Calculated properties

Compound  Symmetry  Method  Remark  Result  experimental value
YHfPt4Zn2  P-6m2  PET-OMat-S (machine-learned potential)  -  shear modulus (Hill average) 46.97 GPa; Young's modulus (Hill average) 126.6 GPa; elastic constant C11 213.5 GPa; elastic constant C12 115.6 GPa; elastic constant C13 93.82 GPa; elastic constant C33 211.5 GPa  -
TiTa2Mo  P4/mmm  N12  without LO-TO splitting  highest zone-center phonon 271 cm⁻¹  -
rhombohedral Sr2PtAl  R3m, no. 160  HISS  without LO-TO splitting  highest zone-center phonon 288 cm⁻¹  -
chalcopyrite ZnGeAs2  I-42d  PBEsol  -  calculated band gap 0.16 eV  band gap = 1.15 eV